DFT results

With GGA-PBEsol, we obtain for Li4Y3LuPt4Ge4 (space group P-43m) (remark: doubtful: two programs disagree under PBEsol) a conduction-band effective mass of 0.51 m_e.

Calculations on substitutional B on the O site in OZr3 (space group #167) (1/8 substitution) with MS0 yield a DOS near E_F (about ±0.4 eV) of 0.626 states/eV per atom.

Calculations on substitutional Re on the Mn site (site 1 of 2) in AsAuC2Mn4 (space group #187) (1/16 substitution) with r2SCAN+rVV10 yield a DOS near E_F (about ±0.4 eV) of 0.429 states/eV per atom, a spin polarization around the Fermi energy of -18.05 %, a total magnetic moment per cell of 39.66 Bohr magnetons and a max. atomic spin moment m_s of 2.925 Bohr magnetons.

With PBEsol+U, we obtain for VOF2 (vanadyl difluoride) (space group #14) a max. atomic spin moment m_s of 1.050 Bohr magnetons.

Calculations on BrHNa2O (space group #11) with GW (G0W0 from HSE06) yield a calculated largest eigenvalue gap in the neighborhood of the Fermi level of 6.701 eV and a calculated ε(lowest unoccupied) − ε(highest occupied) of 6.701 eV.

Calculations on Al substituting for Mg in ScGaMgO4 (space group R3m) (1 in 4) with r²SCAN yield a ΔE_sub of 0.47 eV.

With DFT-LDA, we obtain for substitutional Sn on the P site (next to 4 In) in As3Ga4In3P4 (space group #160) (1/12 substitution) (remark: doubtful: the moment doesn't fit the electron count, so bands are partly filled on this k-mesh) a total magnetic moment per cell of 0.553 Bohr magnetons and a max. atomic spin moment m_s of 0.146 Bohr magnetons.

With HISS, we obtain for the (11-20) surface of CdHg3S2Te2 (space group R3m) (10.9 Å film) a calculated band gap E_g of 1.51 eV.